Calculated properties

Mo$_{3}$CAs in Cmcm was studied in r²SCAN+D3(BJ)-ATM, where its ΔH$_{f}$ equals -0.12 eV/atom.
Within PET-OMat-S (machine-learned potential), W$_{7}$Ni$_{6}$ in R$\bar{3}$m is found to have a ΔH$_{f}$ of 0.01 eV/atom.